Task: estimate the DFT (LDA) result for cubic TlCsBr₃ [Fm-3m] (on the lattice of CsTlCl3).
Answer: average nearest-neighbor distance 2.926 angstrom and mean Br-site bond distance (CN = 2) 2.703 angstrom

Q: What does DFT-PBE give for wurtzite ZnO [P63mc] (+1.5% biaxial strain in the (0001) plane, other dimensions held)?
A: The average nearest-neighbor distance is 2.024 angstrom, the shortest Zn nearest-neighbour distance is 2.024 angstrom and the first-shell Zn bond distance (max.) is 2.030 angstrom.

Q: What does DFT-PBE give for Ga5AlP6 [Cm] (-3% uniaxial strain along [010], other dimensions held)?
A: The average nearest-neighbor distance is 2.350 angstrom, the shortest P nearest-neighbour distance is 2.348 angstrom and the first-shell P bond distance (max.) is 2.372 angstrom.

Q: What does DFT-PBEsol give for orthorhombic W₂Ta [Fmmm] (+2.4% uniaxial strain along [001], other dimensions held)?
A: The average nearest-neighbor distance is 2.751 angstrom, the shortest W nearest-neighbour distance is 2.741 angstrom and the first-shell W bond distance (max.) is 2.829 angstrom.